Ti-Ni compound TiNi₈ in I4/mmm, No. 139 by r2SCAN (remark: doubtful: it includes the strain energy of another functional's geometry) → ΔEf -0.2 eV/atom
FeNiTe in P-3m1, sheet, 1 layer by rVV10 → ΔEf 0.0 eV/atom
ordered Hf₁.₅Zr₀.₅Ni₃ in Cm, No. 8 by PBEsol → ΔEf -0.4 eV/atom
Ni-Au-Ag-Sn compound Ni₂AuAgSn₄ in C2/m, No. 12 by PBEsol → ΔEf -0.2 eV/atom
SrCa2Nb3O9 in P-3m1 by PBEsol → ΔEf -2.9 eV/atom
Hf-Ag-Cu-In compound HfAgCuIn in F4̄3m, No. 216 by PET-OMAD-S (machine-learned potential) → ΔEf -0.1 eV/atom
ScZrS (scandium zirconium sulfide) in P4/nmm, No. 129 by r2SCAN → ΔEf -1.4 eV/atom
Mg₂HgSe₂Te in Cmc2₁, No. 36 by HSE06 (remark: doubtful: it includes the strain energy of another functional's geometry) → ΔEf -1.0 eV/atom
Zr4AsN3 in Pm-3m by PBEsol → ΔEf -1.2 eV/atom
tau4-FeAl₃Si₂ in Pbcn, No. 60 by PBEsol → ΔEf -0.3 eV/atom
Ba-Au-Tl compound BaAu₃Tl₃ in Pmmn, No. 59 by TM (remark: doubtful: it includes the strain energy of another functional's geometry) → ΔEf -0.3 eV/atom
ordered Cd₀.₂₅Zn₀.₂₅Hg₀.₅Se₀.₇₅Te₀.₂₅ in Cm, No. 8 by PBEsol → ΔEf -0.4 eV/atom